DFT results

We ran r²SCAN on MoS8SrW5 [P1] (remark: doubtful: the cells may differ in a second way, such as a distortion that only some of them made, so their differences needn't come from the stated change) and found that its density of states within about 0.4 eV of the Fermi energy is 0.391 states/eV per atom and its alloy formation enthalpy from the R-3 parent compounds SrMo6S8 and SrW6S8 is -7.550 meV atom⁻¹.

We ran LDA on Cu4Ga8Y [C2/m] and found that its density of states within about 0.4 eV of the Fermi energy is 0.291 states/eV per atom.

We ran r²SCAN on a neutral Y-on-Zn antisite in Y8IrZn2 [P-1] (33-atom cell) and found that its density of states within about 0.4 eV of the Fermi energy is 0.831 states/eV per atom.

When a neutral Pd-on-Fe antisite in WFePd6 [P4/mmm] (32-atom cell) is calculated with HSE12s, the density of states within about 0.4 eV of the Fermi energy is 0.268 states/eV per atom, the near-E_F spin polarization is 8.48 %, the total spin magnetic moment of the cell is 14.39 μ_B and the largest local spin magnetic moment μ_spin is 3.813 μ_B.

We ran GGA-PBEsol on Ag2AuIn2 [Fmm2] and found that its density of states within about 0.4 eV of the Fermi energy is 0.292 states/eV per atom.

We ran N12 on a neutral vacancy on the tin sublattice in CuPdSn4 [Fmmm] (supercell size: 24 atoms) and found that its density of states within about 0.4 eV of the Fermi energy is 0.439 states/eV per atom.

We ran mBEEF on neutral cobalt on the copper site (next to 8 Al, 5 Cu and 1 Ru) in Al5CoCu2Ru2 [P4mm] (supercell size: 40 atoms) and found that its density of states within about 0.4 eV of the Fermi energy is 0.403 states/eV per atom and its near-E_F spin polarization is -6.65 %.

We ran GGA-PBEsol on Ti2V13W12 [Cm] (far pair) and found that its density of states within about 0.4 eV of the Fermi energy is 1.065 states/eV per atom.

We ran GGA-PBEsol on aluminum replacing silicon (9-fold site) in LaPd6Si4 [P-6m2] (1 of 12 replaced) and found that its density of states within about 0.4 eV of the Fermi energy is 0.427 states/eV per atom.

When Al15CoPd8 [F-43m] is calculated with TPSS, the density of states within about 0.4 eV of the Fermi energy is 0.468 states/eV per atom, the near-E_F spin polarization is -16.25 % and the largest local spin magnetic moment μ_spin is 1.412 μ_B.

We ran r²SCAN on BiTi [P2_13] and found that its density of states within about 0.4 eV of the Fermi energy is 0.643 states/eV per atom.

When La4Cu8Ge2Sb5P [I-42m] is calculated with r²SCAN, the density of states within about 0.4 eV of the Fermi energy is 0.208 states/eV per atom and the alloy formation enthalpy from the P-4m2 parent compounds La2Cu4GeSb3 and La2Cu4GeP3 is -2.625 meV atom⁻¹.

When AgSbSe3 [C2/m] is calculated with r²SCAN+D3(BJ), the density of states within about 0.4 eV of the Fermi energy is 0.413 states/eV per atom.

When a neutral Pd-on-Sr antisite in BaSrMgPd [R3m] (28-atom cell) is calculated with GGA-PBEsol, the density of states within about 0.4 eV of the Fermi energy is 0.700 states/eV per atom.

When vanadium replacing molybdenum in CGa2Mo2 [P6_3/mmc] (V doping level: 25%) is calculated with HSEsol, the density of states within about 0.4 eV of the Fermi energy is 0.352 states/eV per atom.

We ran HSE06 on neutral platinum on the silicon site (5-fold site) in Ca2GaPt4Si3 [P-4m2] (supercell size: 40 atoms) and found that its density of states within about 0.4 eV of the Fermi energy is 0.390 states/eV per atom.

When neutral aluminum on the germanium site (site 5 of 5) in AlGe7Zr4 [C2] (supercell size: 48 atoms) is calculated with GAM, the density of states within about 0.4 eV of the Fermi energy is 0.232 states/eV per atom.

We ran r²SCAN on CoNi6Sb [P4/mmm] and found that its density of states within about 0.4 eV of the Fermi energy is 0.878 states/eV per atom, its near-E_F spin polarization is -61.16 % and its largest local spin magnetic moment μ_spin is 2.081 μ_B.

When lanthanum replacing barium in BaCd2 [Imma] (1 of 8 replaced) is calculated with HSE06, the density of states within about 0.4 eV of the Fermi energy is 0.690 states/eV per atom.

We ran WC on La substituting for Sr in Sr2Au4Ge3Sb [C222] (1 in 6) and found that its density of states within about 0.4 eV of the Fermi energy is 0.372 states/eV per atom.

When a neutral vacancy on the platinum sublattice (4-fold site) in AuGe4Pt3Sr2 [P-4m2] (supercell size: 30 atoms) is calculated with r²SCAN+SOC, the density of states within about 0.4 eV of the Fermi energy is 0.408 states/eV per atom.

When CoFe3Ti12 [C2/m] is calculated with optPBE-vdW, the density of states within about 0.4 eV of the Fermi energy is 1.142 states/eV per atom.

We ran r²SCAN on lead replacing vanadium in 211 MAX phase AlCV2 (Pb doping level: 25%) (remark: doubtful: the cells may differ in a second way, such as a distortion that only some of them made, so their differences needn't come from the stated change) and found that its density of states within about 0.4 eV of the Fermi energy is 0.575 states/eV per atom.

When bromine replacing tellurium (next to 3 Ti) in Se2Te2TiZr [P3m1] (1 of 8 replaced) is calculated with rev-vdW-DF2, the density of states within about 0.4 eV of the Fermi energy is 0.538 states/eV per atom.